Computed values

Q: What does ωB97X-D3(BJ) give for the first-order saddle point on the gas-phase protolysis pathway from ReF6 + H2O2 to Re(OOH)F5 + HF (doublet pathway)?
A: The breaking Re–F bond length is 2.23 Å, the Mayer bond order (MBO) of the Re–F bond being broken is 0.41, the breaking H–O bond length is 1.37 Å, the Mayer bond order (MBO) of the H–O bond being broken is 0.27, the d(Re–O) of the forming bond is 2.04 Å and the Re–O Mayer bond order (forming bond) is 0.85.